Simulation summary

BaCd (Pm-3m)
functional: DFT-r2SCAN
calculated band gap Eg: 0.00 eV

C₁₃H₁₀Cl₂N₂PdS (P-1, No. 2)
functional: r²SCAN+rVV10
Vzz(S): -21.1 ×10²¹ V/m²
sulfur electric field gradient (EFG) asymmetry parameter: 0.69
abs(CQ) for S: 35.4 MHz
S NQR frequency ν_NQR (highest line): 19.0 MHz

In3Al13S21 (Cm)
functional: DFT-r2SCAN
effective mass of holes in the c direction: 1.9 m_0
hole effective mass perpendicular to the bc plane: 13 m_0
hole eff. mass (b direction): 15 m_0

Ga₂ZnCa₂ (C2/m, No. 12)
functional: DFT-r2SCAN
ΔHf: -0.49 eV/atom

Ce₃KS₆ (P2₁/m, No. 11)
functional: r²SCAN+rVV10
magnetization: 0.001 T
DOS spin polarization at EF: 0.0 %

InZn₃Ag₁₂ (P4/mmm, No. 123)
functional: DFT-r2SCAN
real part of the dielectric function at 633 nm: -18
imaginary part of the dielectric function at 633 nm: 7.4

Ni₆CoZr₂ (C2/m, No. 12)
functional: DFT-r2SCAN
magnetization: 0.23 T
DOS spin polarization at EF: -28 %

Cs2NaInI6 (Fm-3m)
functional: r²SCAN+rVV10
I NQR frequency ν_NQR (highest line): 198 MHz

CaSr₂AsN (P4/mmm, No. 123)
functional: DFT-HSE06
calculated band gap Eg: 0.94 eV

CoMnSc2O6 (P21/c)
functional: r²SCAN+U
θCW: 58 K

USrBa₂O₆ (R-3, No. 148)
functional: DFT-r2SCAN
ΔHf: -3.34 eV/atom
experiment: USrBa2O6 (perovskite type): formation enthalpy -3257.3 kJ/mol (298.15 K, solution calorimetry)

Cu2ScO4 (I41/a)
functional: DFT-r2SCAN
electron effective mass for density of states calculations: 2.2 m_0
effective conduction band density of states (300 K): 8.4e+19 cm^-3
ΔE to next CB (same spin): 0.04 eV
effective mass of a hole (m*h): 7.7 m_0
valence band DOS mass: 7.2 m_0
Nv at room temperature: 4.8e+20 cm^-3